Calculated properties

compound & symmetry & theory & remark & result \\
\hline
ScCoSi & P$\bar{6}$2m & r2SCAN meta-GGA & the magnetic order is undecided & largest atomic moment 1.36 μB; magnetisation 0.00 T; size of the spin polarisation at Fermi level 0.00 %; lead of parallel spins over the best other order -21 meV per magnetic atom \\
NaSr$_4$GdAg$_6$(AsO$_4$)$_6$ & P$\bar{1}$ & r2SCAN meta-GGA & the magnetic order is undecided & largest atomic moment 6.86 μB; magnetisation 0.13 T; lead of parallel spins over the best other order 0.0 meV per magnetic atom \\
copper zirconate (CuZrO$_3$) & P2$_1$/c & r2SCAN+U+rVV10 & the magnetic order is undecided & largest atomic moment 0.69 μB; magnetisation 0.21 T; lead of parallel spins over the best other order 0.0 meV per magnetic atom \\
Fe$_6$CuAlC & F$\bar{4}$3m & r2SCAN meta-GGA & - & largest atomic moment 2.44 μB; magnetisation 1.69 T; size of the spin polarisation at Fermi level 47 %; lead of parallel spins over the best other order 99 meV per magnetic atom \\